First-principles data

| Crystal | Case | Theory | Remark | Energy of the transition state less that on the clean surface, both relative to the gas [eV] |
|---|---|---|---|---|
| bond cleavage in MoF6* forming MoF5* + F* on Si-terminated tetragonal MoSi2(112) after preadsorption of 9.7 F atoms nm⁻² | surface cell area 1.24 nm² | optB88-vdW//rev-vdW-DF2 | the same calculation in rev-vdW-DF2 missed its lab check on clean surfaces' barriers; the barrier may be too high, as the path starts above the reactants' lowest state; the surface itself rearranges; the layer rearranges into a higher form than its reference, and a lower one may exist; may include a further rebuilding of the surface; the clean surface's value is doubtful | 1.53 |
| the reaction Ni(tmeda)Cl2* → Ni(CH3N(CH3)CH2CHN(CH3)CH3)Cl2* + H* on Al/Ni-terminated NiAl(110) precovered with 12.2 Al per nm² | 1.64 nm² cell, tmeda: tetramethylethylenediamine | rev-vdW-DF2 | this method missed its lab check on clean surfaces' barriers; the surface itself rearranges; only an estimate, as no saddle converged; it binds differently on the clean surface | -1.71 |
| N2H4* → 2 NH2* on Cp-precovered Ru(0001) (1.9 Cp/nm²) | surface cell area 1.59 nm² | r2SCAN+rVV10//rev-vdW-DF2 | the same calculation in rev-vdW-DF2 missed its lab check on clean surfaces' barriers; the clean surface's cell may differ in width | 0.47 |
| reaction Rh(C2H4)2(Cp)* → Rh(cyclo[CCHCHCHCH])(C2H4)2* + H* on Rh(111) precovered with 5.7 NH per nm² | surface cell area 1.57 nm² | optB88-vdW//rev-vdW-DF2 | the same calculation in rev-vdW-DF2 missed its lab check on clean surfaces' barriers; it binds differently on the clean surface | 0.73 |
| reaction Ir(EtCp)(cod)* → Ir(cod)* + (EtCp)* on Ir(111) precovered with 5.0 O per nm² | 1.61 nm² cell, cod: 1,5-cyclooctadiene | rev-vdW-DF2 | this method missed its lab check on clean surfaces' barriers; the saddle is mainly another motion than the bond's breaking; the clean surface's value is doubtful | -0.01 |
| the reaction MoOCl4* → MoOCl3* + Cl* on Mo(110) precovered with 10.7 NH per nm² | 1.12 nm² cell | optB88-vdW//rev-vdW-DF2 | the same calculation in rev-vdW-DF2 missed its lab check on clean surfaces' barriers; the layer rearranges into a higher form than its reference, and a lower one may exist; the clean surface's value is doubtful | 2.81 |
| the reaction H2* → 2 H* on Al-terminated θ-CuAl2(001) precovered with 2.7 (Cp) per nm² | 1.83 nm² cell | r2SCAN+rVV10//rev-vdW-DF2 | the same calculation in rev-vdW-DF2 missed its lab check on clean surfaces' barriers; the clean surface's cell may differ in width | 0.31 |
| elementary reaction SiH4* → SiH3* + H* on the Si-terminated (111) surface of C54-phase TiSi2 at a preadsorbed Br coverage of 8.8 nm⁻² | surface cell area 1.36 nm² | optB88-vdW//rev-vdW-DF2 | the same calculation in rev-vdW-DF2 missed its lab check on clean surfaces' barriers; the layer has a lower arrangement that the search missed; the barrier may be too high, as the path starts above the reactants' lowest state; the surface itself rearranges; counts from the reactant's rearranged layer; the top may be too high, as its layer is in a higher form than the reactant's; the search may have missed a lower arrangement of the layer; may include a further rebuilding of the surface; the layer is metastable; the clean surface's value is doubtful | 1.46 |
| the reaction H2* → 2 H* on Si-terminated CoSi2(111) precovered with 13.5 Si per nm² | 1.12 nm² cell | RPBE//rev-vdW-DF2 | the saddle has no imaginary mode on a rigid slab; the clean surface was searched harder than the layer; the clean surface's value is doubtful | 0.14 |
| reaction Al(CH3)2Cl* → Al(CH3)2* + Cl* on Al-terminated γ-TiAl(110) precovered with 8.8 Cl per nm² | surface cell area 1.37 nm² | r2SCAN+rVV10//rev-vdW-DF2 | the same calculation in rev-vdW-DF2 missed its lab check on clean surfaces' barriers; the barrier may be far too high, as the path may not begin at the reactant's lowest pose; the surface itself rearranges; counts from the reactant's rearranged layer; the search may have missed a lower arrangement of the layer; may include a further rebuilding of the surface; the layer is metastable; getting through the layer probably has a higher barrier; the slab's lower magnetic state isn't used; it binds differently on the clean surface | 1.83 |